When O interstitial in amorphous In-Ga-O (In:Ga = 1:2) (site whose q = 0 relaxed structure is a peroxide, cation distances 1.97 Å (Ga) and 1.99 Å (Ga) for one O, 2.13 Å (Ga) and 2.23 Å (In) for the other) is calculated with HSE06 (relaxed in HSE06) (remark: a learned potential made the glass; not checked against measurements, and a related check on crystals missed; one site in one model), the effective correlation energy U_eff is -1.04 eV.
When N on O's site in amorphous InGaZnO4 of low density (5.53 g/cm³) (at an O site originally bonded to Ga at 1.81 Å, Ga at 1.90 Å, In at 2.14 Å) is calculated with HISS (remark: a learned potential made the glass; not checked against measurements, and a related check on crystals missed; a single hole may be bound too weakly; one site in one model), the effective correlation energy U_eff is 1.20 eV.
When an O vacancy near the interface of SiO2 on Si(001) (0.2 Å into the Si from interface 2, at a site bonded to 2 Si) is calculated with DFT (r2SCAN) (remark: one site in one model; the same calculation in HSE06 missed its lab check), the effective correlation energy U (negative for negative-U behavior), charge state +1 is -0.93 eV.
When O interstitial in amorphous In-Ga-Zn-O (In:Ga:Zn = 1:1:2) (per-site values, averaged) is calculated with HSE06 (relaxed in HSE06) (remark: a learned potential made the glass; not checked against measurements, and a related check on crystals missed), the effective correlation energy U_eff is -0.72 eV.
We ran DFT (r2SCAN) on substitutional N on the O site in amorphous Ga-Zn-O (Ga:Zn = 1:1) (on a threefold-coordinated O site with Ga (1.80, 1.83 Å) and Zn (1.95 Å) neighbors in the pristine host) (remark: a learned potential made the glass; not checked against measurements, and a related check on crystals missed; a single hole may be bound too weakly; one site in one model) and found that its effective correlation energy U_eff is 0.82 eV.
We ran TASK on a vacant O site near the interface of SiO2 on 4H-SiC (0001) and (000-1) (3.1 Å into the amorphous SiO2 from interface 1, the Si face (0001) of 4H-SiC against SiO2, site bonded to 2 Si) (remark: one site in one model; the same calculation in HSE06 missed its lab check) and found that its effective correlation energy U (negative for negative-U behavior), charge state +1 is -1.31 eV.
We ran hybrid DFT (HSE06) on nitrogen substituting for oxygen in amorphous indium gallium zinc oxide (In:Ga:Zn = 3:1:1) (per-site values, averaged) (remark: a learned potential made the glass; not checked against measurements, and a related check on crystals missed; a single hole may be bound too weakly) and found that its effective correlation energy U_eff is -0.07 eV.
We ran HISS on a threefold-coordinated Ga with a dangling bond, bonded to two As and one O, near the interface of Al2O3 on the cation-terminated In0.5Ga0.5As(001) surface (in In0.5Ga0.5As, 0.3 Å from the lower cation-terminated In0.5Ga0.5As(001)/Al2O3 interface (no. 2)) (remark: one site in one model; its depth differs with its charge; the same calculation in HSE06 failed its lab check on Si and SiC) and found that its effective correlation energy U (negative for negative-U behavior), charge state 0 is -0.21 eV.
We ran HSE06 (relaxed in HSE06) on N on O's site in amorphous In-Ga-Zn oxide (In:Ga:Zn = 4:2:3) (at an O site originally bonded to Ga at 1.88 Å, Zn at 2.05 Å, Zn at 2.06 Å, In at 2.41 Å) (remark: a learned potential made the glass; not checked against measurements, and a related check on crystals missed; one site in one model) and found that its effective correlation energy U_eff is -0.62 eV.
We ran HSE06 (relaxed in HSE06) on (O2)_i in amorphous In–Ga–Zn–O (In:Ga:Zn = 1:2:1) (mean across sites adjacent to voids) (remark: a learned potential made the glass; not checked against measurements, and a related check on crystals missed) and found that its effective correlation energy U_eff is 0.30 eV.
We ran HISS on interstitial O in amorphous In-Ga oxide (In:Ga = 2:1) (at a site where it rests at charge 0 as a peroxide ion, with O bonded to Ga at 1.98 Å, In at 2.26 Å, and O bonded to In at 2.22 Å, In at 2.24 Å) (remark: a learned potential made the glass; not checked against measurements, and a related check on crystals missed; a single hole may be bound too weakly; one site in one model) and found that its effective correlation energy U_eff is -0.96 eV.
We ran hybrid DFT (HSE06) on H_i at the Si3N4/Al0.25Ga0.75N interface for both polarities of Al0.25Ga0.75N (1.2 Å into the Al0.25Ga0.75N from interface 1, the metal face, (0001), of Al0.25Ga0.75N against Si3N4, bonded to 1 N at charge +1, bonded to 2 Al + 1 Ga at charge -1) (remark: one site in one model; the H stays a proton, with its electrons on the stack's own atoms; its depth differs with its charge; this method missed its lab check) and found that its effective correlation energy U (negative for negative-U behavior), charge state 0 is -1.33 eV.
We ran DD-PBE0 on substitutional N on the O site in amorphous In-Ga-O (In:Ga = 1:5) (3-fold O site, pre-defect bonds to Ga of 1.83/1.95/1.95 Å) (remark: a learned potential made the glass; not checked against measurements, and a related check on crystals missed; a single hole may be bound too weakly; one site in one model) and found that its effective correlation energy U_eff is 0.68 eV.
We ran DD-PBE0 on O interstitial in amorphous In-Ga-Zn-O (In:Ga:Zn = 3:2:1) (peroxide when q = 0, with d(O–In) = 2.10, 2.12 Å for one O, d(O–Zn) = 2.18 Å and d(O–In) = 2.21 Å for the other) (remark: a learned potential made the glass; not checked against measurements, and a related check on crystals missed; a single hole may be bound too weakly; one site in one model; a lower form of another sort isn't counted) and found that its effective correlation energy U_eff is -0.88 eV.
When an O vacancy near the interface of amorphous Al2O3 on amorphous In3GaZn2O8 (0.6 Å into the amorphous In3GaZn2O8 from interface 2, at a site bonded to 1 Al + 1 Ga + 1 In) is calculated with TASK (remark: one site in one model; not converged with the cell's size; a lower structure may be missing; the same calculation in HSE06 missed its lab check), the effective correlation energy U (negative for negative-U behavior), charge state +1 is -1.25 eV.
We ran hybrid DFT (HSE06) on three-coordinated Si defect (2 × Si, 1 × O neighbors) near the interface of Si(001) with a SiO2/HfO2 stack, SiO2 next to the Si (distance from interface 4 0.5 Å, within Si, underside (001) face adjoining SiO2) (remark: one site in one model; this method failed its lab check) and found that its effective correlation energy U (negative for negative-U behavior), charge state 0 is 0.85 eV.